Simulation summary

We ran PBEsol ΔSCF on r2SCAN+rVV10 geometries on a surface O atom (bonded to 2 Hf; accepting an H bond from N; 0.9 Å below the adsorbate-free surface's top heavy atom) beside reacted Sn(NMe2)4 (turned into C8H25N4Sn (with H from the slab, on Hf and N)) on aminated monoclinic HfO2(001), with 3.8 bridging NH2 and 3.8 bridging OH per nm² (coverage 0.95 per nm²) (remark: its lab check passed, but had no case like this; the surface is metastable, as it has a lower form; other products may be lower) and found that its EB(O 1s) (adsorbate-free surface E_vac = 0, calibrated to one experimental line) is 534.06 eV and its XPS chemical shift of O 1s from the substrate component is -0.75 eV.
When an O atom (in C3H9O4Si; bonded to 2 O) of the adsorbed product of the step O-SiHMe(OEt)* + O3 → O-SiMe(OEt)(OOOH)* (earlier: SiHMe(OEt)2 binds at O-H and loses OEt as EtOH) on α-cristobalite SiO2 (101) with silanol number αOH = 4.9 nm⁻² (single silanols) (θ = 0.61 nm⁻²) is calculated with PBEsol ΔSCF on r2SCAN+rVV10 geometries (remark: its lab check passed, but had no case like this; the product may have lower forms; less sure, as electrons probably drifted into a level that the hole pulls down), the EB(O 1s) (adsorbate-free surface E_vac = 0, calibrated to one experimental line) is 541.09 eV and the XPS chemical shift of O 1s from the substrate component is 3.15 eV.